DFT results

* AgGaTe<sub>2</sub> (I-42d): MACE-MPA-0 (machine-learned potential) formation energy -0.32 eV per atom; vs observed: formation enthalpy -140.2 kJ/mol
* Ca<sub>4</sub>CdAg<sub>3</sub> (Im-3m): r2SCAN+SOC (remark: doubtful: it includes the strain energy of another functional's geometry) formation energy -0.29 eV per atom
* KRbSn<sub>2</sub>S<sub>3</sub> (R-3m): SCAN (remark: doubtful: it includes the strain energy of another functional's geometry) formation energy -0.83 eV per atom
* CsAsH (C2/m): DFT-r2SCAN formation energy -0.42 eV per atom
* Cd4LaZn (Pmma): DFT-PBEsol formation energy -0.24 eV per atom
* Sr<sub>2</sub>CaMgCl<sub>8</sub> (Immm): rSCAN (remark: doubtful: it includes the strain energy of another functional's geometry) formation energy -2.57 eV per atom
* HfTa4Ti3Si4 (Amm2): BEEF-vdW formation energy -0.64 eV per atom
* Pb<sub>4</sub>Se<sub>3</sub>Te (Imm2): DFT-r2SCAN formation energy -0.62 eV per atom
* Nb5MoC6 (P-62m): DFT-HSE06 formation energy -0.20 eV per atom
* Ti9Al4Ga2 (Cm): DFT-PBEsol formation energy -0.33 eV per atom
* Ta<sub>2</sub>Mo<sub>3</sub>S<sub>5</sub>Se<sub>5</sub> (Cm), atomically thin sheet, 1-layer: r2SCAN+D3(BJ) formation energy -0.88 eV per atom
* Y<sub>3</sub>SbO<sub>6</sub> (R-3): DFT-r2SCAN formation energy -3.19 eV per atom
* CaMg4La5 (P4/mmm): DFT-PBEsol formation energy -0.05 eV per atom
* Sr<sub>5</sub>S<sub>4</sub>Se (C2/m): TM (remark: doubtful: it includes the strain energy of another functional's geometry) formation energy -2.26 eV per atom
* RbO<sub>8</sub> (C2/m): DFT-PBEsol formation energy -0.40 eV per atom
* CsLiTeBr<sub>4</sub>Cl<sub>2</sub> (C2): SevenNet-l3i5+D3(BJ) (machine-learned potential) formation energy -1.25 eV per atom
* SrPtSb (P-6m2): DFT-PBEsol formation energy -0.92 eV per atom
* Zr<sub>4</sub>NiGe (I422): DFT (LDA) (remark: doubtful: it includes the strain energy of another functional's geometry) formation energy -0.50 eV per atom
* Pb<sub>2</sub>GeBr<sub>6</sub> (P-31m): r2SCAN+rVV10 formation energy -1.06 eV per atom
* Cd<sub>3</sub>Hg<sub>2</sub>Te<sub>5</sub> (Imm2): PET-OMat-S (machine-learned potential) formation energy -0.34 eV per atom
* SiBiTe<sub>3</sub> (P-31m): PET-OMat-S (machine-learned potential) (remark: doubtful: it includes the strain energy of another functional's geometry) formation energy -0.17 eV per atom
* Nb<sub>8</sub>TaAl<sub>3</sub>Mo<sub>4</sub> (Pm-3m): DFT-r2SCAN formation energy -0.14 eV per atom
* Ag<sub>6</sub>AsPO<sub>8</sub> (R3): DFT-HSE06 (remark: doubtful) formation energy -0.96 eV per atom
* BaSrCa<sub>2</sub>Cu<sub>2</sub>N<sub>2</sub> (Amm2): DFT-PBEsol formation energy -0.43 eV per atom